Computed values

According to ωB97M-V//ωB97X-D3(BJ), gaseous MnBr3 (name: manganese tribromide) has a negative-ion energy change on relaxing from the neutral's geometry of -0.59 eV.